{"compound": "pristine Nb(110) surface", "system": "etch step CHF3(g) → CHF (on 4 Nb) + 2 F (each on 3 Nb) (CHF3 breaking its C-F bond), simulation cell with a 1.23 nm² cross-section parallel to the surface", "method": "r2SCAN+rVV10", "QTAIM charge of the reacting C atom in the transition state [e]": 1.62, "QTAIM charge of the reacting F atom in the transition state [e]": -0.72}
{"compound": "amorphous In-Zn mixed oxide with a molar In-to-Zn ratio of 1:3", "system": "Zn atom (neighbours O at 1.96, 1.99 and 2.04 Å; H at 1.67 Å; nearest metal Zn at 2.83 Å; 1.67 Å from the defect) at an O vacancy holding two H (charge 0; as two H on metals; the missing O was bonded to 4 Zn; nearest metals Zn at 1.7 Å, Zn at 2.0 Å, Zn at 2.5 Å, Zn at 3.1 Å and Zn at 3.4 Å)", "method": "LAK ΔSCF on r2SCAN geometries", "remark": "not checked against measurements; a learned potential made the glass; includes a lasting rearrangement of the glass", "Zn 2p core-level binding energy shift relative to the Zn average in the defect-free film [eV]": 0.47}
{"compound": "monoclinic hafnium(IV) oxide", "system": "silicon-for-hafnium substitution paired with a niobium-for-hafnium substitution, spin magnetic moments of 1 and 2 μB in charge states 0 and -1, respectively, metastable in charge state -1", "method": "HISS", "remark": "such values missed their lab check", "vertical optical transition energy for electron ionization at q = -1 [eV]": 2.02}
{"compound": "orthorhombic antipolar HfO₂ (space group No. 61, Pbca) containing uncompensated oxygen vacancies on 3.12% of the O sublattice", "system": "constrained to polar-phase (111) (ε_biaxial = +2%), own most stable orientation, Hf₃₂O₆₂ per cell", "method": "HSE06 on r2SCAN+rVV10 geometries", "remark": "not checked against measurements", "total energy relative to the ferroelectric orthorhombic (Pca2_1) film [meV per formula unit]": -4.9}
{"compound": "amorphous In-Ga mixed oxide with a molar In-to-Ga ratio of 2:1", "system": "In atom (with a share of the trapped electrons; neighbours O at 2.18, 2.23, 2.24, 2.29 and 2.47 Å; nearest metal In at 2.87 Å; 3.51 Å from the defect) at interstitial H (charge -1; as a hydroxyl; nearest metals Ga at 2.4 Å, In at 2.5 Å, In at 2.7 Å, In at 2.7 Å and In at 2.8 Å)", "method": "HSE06 on r2SCAN geometries", "remark": "such values missed their lab check, which had only other elements; a learned potential made the glass; metals trap two of the electrons, and in HSE06 such forms are almost never as stable as charge +1; the sign means little, as η is near 1", "¹¹⁵In NMR quadrupolar coupling parameter C_Q [MHz]": 210, "quadrupolar asymmetry parameter ηQ": 0.96}
{"compound": "hexagonal lanthanum sesquioxide", "space_group": "P3̄m1, #164", "system": "nickel-for-lanthanum substitution, net spin moment: 1 μB for charge -2, 0 μB for charge -3", "method": "HSE06", "remark": "it has rearranged away from the named sites; a lower electronic state was found; such energies were too low in their lab check", "vertical optical transition energy for electron ionization at q = -3 [eV]": 1.99}
{"compound": "bimolecular gas-phase abstraction step Cl + RhH(CO)₄ → Rh(CO)₄ + HCl", "method": "transition-state theory with Eckart tunneling on CCSD(T)//ωB97X-D3(BJ)", "remark": "not checked against measurements; in ωB97M-V at 300 °C it's limited by collisions, so only an upper bound; overstated, as the saddle lies below the reactants; its basis overbinds saddles with such heavy atoms, so the barrier is probably too low", "log₁₀ of the second-order rate constant (cm³ molecule⁻¹ s⁻¹) in the infinite-pressure limit at 100 °C": -9.4, "log₁₀ of the second-order rate constant (cm³ molecule⁻¹ s⁻¹) in the infinite-pressure limit at 200 °C": -9.3, "log₁₀ of the second-order rate constant (cm³ molecule⁻¹ s⁻¹) in the infinite-pressure limit at 300 °C": -9.3, "log₁₀ of the second-order rate constant (cm³ molecule⁻¹ s⁻¹) in the infinite-pressure limit at 400 °C": -9.3}
{"compound": "Ru(PF₃)₅* → Ru(PF₃)₄* + PF₃* on Ru(0001) precovered with 5.0 O atoms/nm²", "system": "1.59 nm² of surface per periodic cell", "method": "RPBE//rev-vdW-DF2", "remark": "the barrier may be too high, as the path starts above the reactants' lowest state; further bonds break past the saddle", "ETS relative to the gas-phase reactant [eV]": 3.67}
{"compound": "w-aluminium nitride", "system": "carbon-for-nitrogen substitution paired with a carbon-for-nitrogen substitution, charge -1, spin 1/2, about Cs symmetry, nucleus: Al with 3 N at 1.89 to 1.92 Å and 1 C at 1.92 Å, 1.92 Å from the atom with the most spin, mean of 2 alike", "method": "DD-PBE0 on HSE06 geometries", "²⁷Al CQ [MHz]": -6.25, "net spin within the atom's Voronoi cell [electrons]": 0.023}
{"compound": "ZrO₂:Zn (Pca2₁, 3.12% cation-site substitution, 1.56% of O sites vacant for charge balance)", "system": "(001) film, -2% biaxial strain, Zr₃₁ZnO₆₃ SQS cell, homogeneous polarization switching with polar and spacer layers interchanged", "method": "HSE06 on r2SCAN+rVV10 geometries", "calculated VBM–CBM gap (at the transition state) [eV]": 5.22}
{"compound": "bare Ir(111) surface", "system": "O atom (in C2CoNO3; bonded to C; O-C 1.17 Å) of reacted Co(CO)3(NO) (split into C2CoNO3 (on Ir) and CO (on Ir)), adsorbate coverage of 0.98 per nm²", "method": "PBEsol ΔSCF on r2SCAN+rVV10 geometries", "remark": "not checked against measurements; other products may be lower", "O 1s binding energy shift relative to O bonded to C in gas-phase Co(CO)₃(NO) (work function of the adsorbate-free surface added) [eV]": -3.40}
{"compound": "gas-phase ligand exchange SiH₂Br₂ + SiH₄ → 2 SiH₃Br", "method": "transition-state theory with Eckart tunneling on ωB97M-V//ωB97X-D3(BJ)", "remark": "not checked against measurements", "log₁₀ of the second-order rate constant (cm³ molecule⁻¹ s⁻¹) in the infinite-pressure limit at 100 °C": -37.1, "log₁₀ of the second-order rate constant (cm³ molecule⁻¹ s⁻¹) in the infinite-pressure limit at 200 °C": -31.9, "log₁₀ of the second-order rate constant (cm³ molecule⁻¹ s⁻¹) in the infinite-pressure limit at 300 °C": -28.5, "log₁₀ of the second-order rate constant (cm³ molecule⁻¹ s⁻¹) in the infinite-pressure limit at 400 °C": -26.1}
{"compound": "β-Si3N4(0001) with 6.0 NH2 and 6.0 NH per nm²", "system": "band of the antisymmetric Si-N stretch of NH bonded to two Si (one mode per cell) at the reacting site after the step N-H* + SiMe3(NMe2) → N-SiMe2(NMe2)* + CH4, 1.5 nm² cell", "method": "PBEsol", "remark": "not checked against measurements; the product may have lower forms", "IIR per cell (E ⊥ surface) [km/mol]": 110}
{"compound": "In on Hf's site near the interface of amorphous HfO2 on amorphous In2O3", "system": "0.4 Å into the amorphous HfO2 from interface 1, at a site bonded to 6 O", "method": "HSE06", "remark": "one site in one model", "net spin polarization N↑ − N↓ in charge state +1 [μ_B]": 0.00, "d_min of the In atom (bond to O, q = +1) [Å]": 2.067, "partial charge of the indium atom from intrinsic atomic orbitals, charge state +1 [e]": 1.25}
{"compound": "tetragonal TiAl (titanium monoaluminide)", "space_group": "P4/mmm, #123", "system": "suspended (110)-oriented film, 2.95 nm in thickness,, 21 atomic layers thick, Al-terminated on both sides, indices refer to the four-atom unit cell", "method": "RPBE on rescaled r2SCAN geometries", "remark": "functionals differ widely on its moments", "maximum atomic magnetic moment [μ_B]": 0.00}
{"compound": "Cd-S bond breaking by HCl(aq) in CdS modeled as a Cd(OH)(H₂O)₂-SH cluster", "system": "explicit solvation by 3 extra waters, 1 molar etchant in preassociated form, bond from metal to entering group formed first", "method": "B3LYP-D4/C-PCM", "remark": "this method missed its lab check; the metal has fewer neighbors than in many solids, so may react far more easily than its film; the metal may hold too few waters; ωB97M-V's barriers on metals are below measured ones", "free energy rise between the two structures that determine the ωB97M-V barrier (25 °C) [kJ mol⁻¹]": 66.8}
{"compound": "amorphous-phase Ga₂O₃", "system": "Ga atom (bonded to 5 O; to 4 O without the defect; 3.69 Å from the defect) at an O vacancy (charge +2; the missing O was bonded to 3 Ga; nearest metals Ga at 2.0 Å, Ga at 2.2 Å, Ga at 2.6 Å, Ga at 3.1 Å and Ga at 3.4 Å)", "method": "r2SCAN", "remark": "not checked against measurements; a learned potential made the glass; without the cell's charged background, about 0.2 eV higher per unit of positive charge; with the core hole its sign may differ", "Ga 1s XPS binding energy shift (initial-state approximation) referenced to the mean of all Ga sites in the defect-free film [eV]": 0.53, "initial-state Ga 1s core-level binding energy shift relative to the same atom in the defect-free structure [eV]": 0.62}
{"compound": "amorphous InGaZnO_x (In/Ga/Zn molar ratio 3/2/1)", "system": "O atom (bonded to 3 In at 2.09 to 2.16 Å), defect-free quenched configuration #4", "method": "LAK on r2SCAN geometries", "remark": "such values missed their lab check; a learned potential made the glass", "¹⁷O quadrupole coupling constant (C_Q) [MHz]": 2.81}
{"compound": "zinc blende cadmium(II) telluride", "space_group": "F4̄3m, #216", "system": "interstitial potassium atom, using elemental reference phases for the atomic chemical potentials", "method": "r2SCAN+rVV10 with HSE06 band edges", "remark": "a lower state may be missing; not checked against measurements", "defect formation enthalpy with the Fermi energy at midgap [eV]": -0.73, "favoured charge state with the Fermi energy at the middle of the band gap [e]": 1}
{"compound": "rutile tin(IV) oxide", "space_group": "P4₂/mnm, #136", "system": "niobium-for-tin substitution paired with a gallium-for-tin substitution, charge +1, spin 1/2, about Cs symmetry, nucleus: Ga with 5 O at 1.91 to 2.17 Å, part of the defect, 2.17 Å from the atom with the most spin", "method": "PBEsol on HSE06 geometries", "remark": "the isotropic part lacks core polarization", "isotropic hyperfine parameter a(⁶⁹Ga) [MHz]": -40.5, "b(⁶⁹Ga) (axial hf term, A∥ = a + 2b) [MHz]": 0.58}
{"compound": "bare RuAl(110)", "system": "ordered monolayer of the amine C8H19N (R-NH2 → RNH2*, R = octyl), 3.99 molecules per nm², 1 per cell", "method": "rev-vdW-DF2", "remark": "this kind of calculation missed its lab check; r2SCAN+rVV10's magnetism here may be an artefact; such tilts were far too large", "angle between the chain axis and the surface normal [degrees]": 49}
{"compound": "Cl-terminated Si₀.₅Ge₀.₅(100)-(2×1) with one Cl per dimer atom", "system": "etch step (*Si)2(*SiCl)GeCl + H(g) → (*Si)(*SiCl)GeHCl + *Si• (H• breaking the Ge-Si back bond, from the Ge side), initial-state d(Ge–Cl) = 2.16 Å, d(Ge–Si) = 2.40, 2.41, 2.46 Å, broken bond 2.41 Å, 1.22 nm² surface cell", "method": "rev-vdW-DF2//r2SCAN+rVV10", "remark": "not checked against measurements; one random arrangement of the alloy; the product isn't quite the equation's", "net energy change from non-interacting reactants to product at the preferred site among those tested [eV]": -1.01}
{"compound": "lone B ad-atom on Cu(100)", "method": "RPBE", "remark": "not checked against measurements", "adatom binding energy relative to the free atom (negative = bound) [eV]": -4.987}
{"compound": "α-Al2O3", "space_group": "R-3c", "system": "Ga on Al's site next to La on Al's site, charge +1, spin 1/2, about C1 symmetry, nucleus: O with 3 Al at 1.87 to 2.00 Å and 1 O at 2.13 Å, with the most spin", "method": "r2SCAN on HSE06 geometries", "remark": "in a test radical the isotropic part was over 25% off the all-electron value", "isotropic part of the ¹⁷O hyperfine tensor [MHz]": -76.7, "axial component of the ¹⁷O hyperfine tensor, (A∥ − A_iso)/2 [MHz]": -82.5}
{"compound": "rutile TiO2", "space_group": "P42/mnm", "system": "Os on Ti's site, net spin 2 μB at charge 0 and 1 μB at charge -1", "method": "r2SCAN + one-dimensional multiphonon theory with HSE06 coupling", "remark": "depends on the cell's size; the host also self-traps holes; other routes probably dominate; such values missed their lab check badly, and real capture can be far faster", "hole capture cross section by direct multiphonon emission at 300 K for the defect in charge state -1 [cm²]": 3.5e-24}
{"compound": "the reaction HN(CH3)2* → N(CH3)2* + H* on Pt(111)", "method": "optB88-vdW//rev-vdW-DF2", "remark": "the same calculation in rev-vdW-DF2 missed its lab check", "activation energy from the adsorbed reactant [eV]": 1.24, "ETS relative to the gas-phase reactant [eV]": -0.29}
{"compound": "gaseous AlMe(PH3)", "system": "name: methyl(phosphine)aluminium", "method": "binary-encounter-Bethe (BEB) theory on G0W0 levels//ωB97X-D3(BJ)", "remark": "this method missed its lab check", "peak total electron-impact ionisation cross-section [Å²]": 13.0}
{"compound": "the aqueous cleavage of the Si-H bond of SiH3-H by water (helped by NH3)", "system": "3 further explicit waters, etchant at 1 mol/L, associative path", "method": "r2SCAN-D4/SMD//B3LYP-D4", "remark": "this method missed its lab check; rough, as its top isn't a saddle", "ΔG‡ at 25 °C (maximum rise in G from the reactants or any prior minimum) [kJ mol⁻¹]": 83.9, "log10 of the pseudo-first-order Eyring rate constant per bond in s⁻¹ at 25 °C and 1 mol/L etchant": -1.9}
{"compound": "amorphous InGaZnO_x (In/Ga/Zn molar ratio 1/3/2)", "system": "O atom (bonded to 1 In, 1 Ga and 2 Zn at 1.83 to 2.15 Å), defect-free quenched configuration #6", "method": "LAK on r2SCAN geometries", "remark": "such values missed their lab check; a learned potential made the glass", "¹⁷O quadrupole coupling constant (C_Q) [MHz]": -2.38}
{"compound": "near-interface Ge dangling bond (three O neighbours) with an extra F, GeO₂ on Ge(110)", "system": "2.0 Å from interface 2 on the amorphous GeO₂ side", "method": "r2SCAN", "remark": "one site in one model; the site was built around H, so may be tight; a lower structure may be missing; not checked against measurements", "E_bind(F) referenced to F interstitial 4.9 Å deep in a-GeO₂, EF = EV of Ge, positive for binding [eV]": 2.21, "binding energy of F referenced to interstitial F (4.9 Å into the amorphous GeO₂), Fermi energy at mid-gap of Ge, positive = bound [eV]": 2.08, "fluorine binding energy relative to the interstitial 4.9 Å inside amorphous GeO₂, with the Fermi level at the germanium conduction band minimum (positive if bound) [eV]": 1.95}
{"compound": "orthorhombic (Pca2_1) ZrO₂(111) ferroelectric capacitor with Ru(0001) electrodes at zero bias", "system": "6 cation planes thick, hcp Ru strained to fit the film, abrupt single-domain model, polarization counted from cubic fluorite, with 1 O removed for each outermost cation at its top interface, polarized toward the top interface, at the interface that the polarization points away from", "method": "r2SCAN+rVV10", "remark": "not checked against measurements", "film–electrode spacing, measured from the outermost cations to the first electrode plane [Å]": 2.86, "intralayer buckling of the electrode's 1st layer [Å]": 0.15, "QTAIM charge per unit area on the closer half of the electrode [e/nm²]": 1.13, "average Bader charge per O atom in the film's outermost O layer [e]": -1.25, "max. height of film O above the film's terminating cation layer [Å]": 0.95}
{"compound": "tetragonal intermetallic Ru₂Al₃", "space_group": "I4/mmm, #139", "system": "indium-for-ruthenium substitution", "method": "r2SCAN", "Bader charge on In [e]": -0.67, "In site moment, m(In) [μ_B]": 0, "defect relaxation volume [Å^3]": 10.0, "shortest indium-aluminum distance [Å]": 2.73, "shortest indium-ruthenium distance [Å]": 2.82}